{"formula": "Ta2Pd9Zn", "sg": "P4/mmm, No. 123", "xc": "r2SCAN", "D(EF) [per eV per atom]": 0.18}
{"formula": "SrCa2Mg", "sg": "P4/mmm, No. 123", "xc": "r2SCAN", "D(EF) [per eV per atom]": 1.09}